A neutral C vacancy (site 3 of 3) in HfTaNbC3 (space group Imm2) (30-atom cell) was studied in DFT (PBEsol), where its density of states within about 0.4 eV of the Fermi energy equals 0.285 states/eV per atom.
Within r2SCAN meta-GGA, the indium oxide (1 0 0) surface (space group C2/m, No. 12) (17.4 Å thick film) is found to have a mean nearest-neighbour distance of 2.090 angstrom, a film thickness measured between the outermost atomic centers of 16.08 angstrom and a minimum distance between any two atoms of 2.049 angstrom.
Within WC, InBNSb (space group P3m1, No. 156) (at a (0001) biaxial strain of -1.2%, indices referred to the ordered structure's axes) is found to have a density of states within about 0.4 eV of the Fermi energy of 0.144 states/eV per atom.
Te(Ge)⁰ in rhombohedral germanium telluride (-1.6% biaxial (0001) strain, 32-atom supercell, Te-rich conditions) was studied in DFT (PBEsol), where its energy of formation equals 0.8 eV.
Within DFT (PBEsol), the cubic dititanium carbide (0 0 1) surface (8.6 Å thick film) is found to have a density of states within about 0.2 eV of the Fermi energy of 0.602 states/eV per atom.
the W3Ge2Si4 (1 0 0) surface (space group Fmm2, No. 42) (4.6 Å thick film) was studied in DFT (PBEsol), where its calculated energy gap equals 0.0 eV.
A sheet of Sb2SSeTe (space group R3m, No. 160) (2-layer) was studied in PET-MAD-S 1.6+D3(BJ) (machine-learned potential), where its cleaving energy equals 0.4 J/m2.
the Ag2Mg (0 0 1) surface (space group Immm, No. 71) (4.4 Å thick film) was studied in r2SCAN meta-GGA, where its density of states within about 0.2 eV of the Fermi energy equals 0.338 states/eV per atom.